one chlorine atom introduced into the amorphous Ti42Si8N50 structure, not ZPE-corrected, lowest-energy site of one cell, surrounding Ti atoms at 2.44, 2.55, 2.62 and 2.75 Å; r2SCAN meta-GGA (remark: not checked against measurements; a site's energy may be too low, if the glass itself settled; a most stable site has a host atom moved to another place, and a lower one may have been missed; a learned potential made the glass); E_sol (most stable site, per atom, vs. Cl2 gas): -2.26 eV
Si (silicon), N–Sn complex (N_Si–Sn_Si), charge 0, spin 1/2, about C3v symmetry, nucleus: Sn with 3 Si at 2.54 Å and 1 N at 2.84 Å, part of the defect and with the most spin; HSE06 hybrid DFT (remark: the isotropic part lacks core polarization); isotropic component of the tin-119 hyperfine tensor: -2341 MHz; anisotropic ¹¹⁹Sn hyperfine coupling constant b (A∥ = a + 2b): -306 MHz
GaN (gallium nitride), As substituting for Ga, charge +1, spin 1/2, about C3v symmetry, nucleus: Ga with 4 N at 1.95 Å, 3.03 Å from the atom with the most spin; HSE06 hybrid DFT (remark: this charge is never the stable one; the isotropic part lacks core polarization); Fermi contact term for ⁶⁹Ga: -10.4 MHz; ⁶⁹Ga anisotropic hyperfine parameter b (A∥ = a + 2b): 0.56 MHz
second intermediate in the aqueous cleavage of the Si-H bond of Si(SiH3)(PH2)(OH)-H (a cluster model of silicon with phosphorus) by OH⁻, 3 further explicit waters, etchant at 1 mol/L, associative path; at this point: with the bond broken and a new group on the center; ωB97M-V/SMD//B3LYP-D4; net atomic charge of the silicon centre from intrinsic atomic orbitals: 1.22 e; IAO charge on the leaving H: -0.53 e
amorphous Al2O3 on single-layer WSe2, W atom (bonded to 6 Se at 2.52 to 2.53 Å; 3.2 Å into the monolayer WSe2 from the interface) in a stack; HSE06 ΔSCF on HSE06+D3(BJ) geometries (remark: atoms' shifts narrowly missed their lab check; one small model of the interface); core-level W 4f binding-energy shift (relative to the mean line inside the monolayer WSe2): 0.00 eV
Si2N2O (disilicon dinitride oxide) (Cmc2_1), vacancy–vacancy complex (v_O–v_O), lowest-energy structure taken separately for each charge; HSE06 hybrid DFT (remark: not checked against measurements); defect relaxation volume for q = 0: -18.1 Å3; slope of the defect formation energy versus biaxial strain in the (001) plane (tensile positive) for charge state 0: 451 meV/%; formation energy change per unit tensile strain under [100] uniaxial stress, defect charge 0: 323 meV/%
reaction Mo((CH3)3CN)2(N(CH3)2)2* + H* → Mo((CH3)3CN)2(N(CH3)2)* + HN(CH3)2* on Mo(110) precovered with 4.6 H per nm², supercell area of 1.75 nm²; RPBE//rev-vdW-DF2 (remark: the barrier may be too low, as DFT didn't follow the whole path; DFT didn't follow the whole path); activation energy relative to the separately adsorbed reactants: 1.44 eV
thermal ALD of RuSi on Ru/Si-terminated CsCl-type RuSi(110) from Ru(tmm)(CO)3, then SiH2I2, doses: 10 Pa for 2 s then 100 Pa for 10 s, with 5 s purges, tmm: trimethylenemethane; a mean-field microkinetic model on RPBE//rev-vdW-DF2 (worse than guessing on published processes) (remark: this model missed its lab check; the model has no sink for the precursor's carbon, so any that stays limits growth; no growth of RuSi; that may be false, as this functional puts deposition too far uphill); net growth per cycle of ruthenium at a deposition temperature of 400 °C: 0.00 atoms/nm²; net growth per cycle of silicon at a deposition temperature of 400 °C: 0.00 atoms/nm²
the gas-phase dissociative ionization e⁻ + Zr(OEt)3 → Zr(OEt)2 + OEt⁺ (rearranged) + 2 e⁻; B2GP-PLYP-D3(BJ)//ωB97X-D3(BJ) (remark: not checked against measurements; a ground state's spin is unsure); minimum energy thermochemically required for the reaction at 0 K: 11.57 eV
amorphous In-Ga-O with In:Ga = 1:2, O atom (bonded to 3 Ga; 3.94 Å from the defect) at interstitial H (charge -1; as H on metal; nearest metals In at 1.8 Å, Ga at 1.9 Å, Ga at 3.2 Å, In at 3.3 Å and Ga at 3.7 Å); r2SCAN meta-GGA (remark: not checked against measurements; a learned potential made the glass; usually not the lowest form at this charge; without the cell's charged background, about 0.2 eV higher per unit of positive charge; with the core hole its sign may differ); initial-state O 1s core-level shift (CLS) from the mean O binding energy in the defect-free film: 0.46 eV; O 1s binding energy shift without final-state effects, relative to the same atom in the absence of the defect: -0.15 eV
amorphous InGaZnO4, H atom (of a hydroxyl; nearest O at 1.016 and 1.55 Å; its O has Zn at 1.94 Å (which has 4 O), In at 2.15 Å (5 O), In at 2.30 Å (5 O)) at interstitial H (charge +1; as a hydroxyl; nearest metals In at 2.5 Å, Ga at 2.5 Å, Zn at 2.5 Å, In at 2.5 Å and In at 3.0 Å); LAK on r2SCAN geometries (remark: such values missed their lab check, which had only other elements; a learned potential made the glass); ²H QCC (C_Q): 0.151 MHz; η (EFG): 0.13
clean Ru(0001), reaction Ru(tmm)(CO)3 → Ru(tmm)(CO)2* + CO* (Ru(tmm)(CO)3 = tricarbonyl(trimethylenemethane)ruthenium) at a full inhibitor layer of butanal (bound by butanal → C4H7O* + ½ H2; 3.8 per nm²), less one molecule per cell,, surface cell area 1.57 nm²; r2SCAN+rVV10 (remark: the inhibitors move aside, over an unknown barrier); smaller reactive Ru-C separation at the transition state: 2.03 Å; max of the two reacting Ru-C distances at the TS: 2.98 Å; Ru–Ru distance at the reaction center in the transition-state structure: 2.87 Å
wurtzite Al0.67Sc0.33N with Be on 2.08% of the cation sites and O on 2.08% of the anion sites, stress-free, one quasi-random Al31Sc16BeN47O cell; r2SCAN meta-GGA; static dielectric constant perpendicular to c at fixed strain: 9.43; ε33^S (static): 13.08
the gas-phase reaction MoO2(acac)2 + NH3 → MoO2(NH2)(acac) + Hacac, acac: acetylacetonato; transition-state theory on PBE0-D3(BJ)//ωB97M-V (remark: not checked against measurements; the saddle lies below the separated products; the barrier from the reactants' complex may be much higher); log10(k_obs/s⁻¹) under pseudo-first-order conditions, 100 Pa co-reactant, 200 °C: -0.5; log10(k_obs/s⁻¹) under pseudo-first-order conditions, 100 Pa co-reactant, 300 °C: -0.1; log10(k_obs/s⁻¹) under pseudo-first-order conditions, 100 Pa co-reactant, 400 °C: 0.2
polar Pca2₁ phase of HfO2 with 6.25 cat.% In and compensating vacancies on 1.56% of O sites, ε_biax = -2%, (111) film, one Hf30In2O63 SQS, monodomain, axes: 1 long, 3 along P (P = 0 in fluorite); DFT (PBEsol) (remark: not checked against measurements); e33 piezoelectric coefficient: -1.45 C/m2; e31 piezoelectric coefficient: -1.10 C/m2; e32 piezoelectric coefficient: -1.27 C/m2; e15 piezoelectric coefficient: -0.05 C/m2; e24 piezoelectric coefficient: 0.71 C/m2
amorphous In-Ga-O with In:Ga = 1:1, O atom (bonded to 1 In and 2 Ga; 2.64 Å from the defect) at an O vacancy holding one H (charge -1; as H on metal; the missing O was bonded to 3 In and 1 Ga; nearest metals In at 2.0 Å, Ga at 2.1 Å, In at 2.2 Å, In at 2.4 Å and Ga at 3.2 Å); HSE06 on r2SCAN geometries (remark: such values missed their lab check; a learned potential made the glass; it may ionize in a larger cell; metals trap two of the electrons, and in HSE06 such forms are almost never as stable as charge +1); ¹⁷O quadrupolar coupling constant C_Q: 5.57 MHz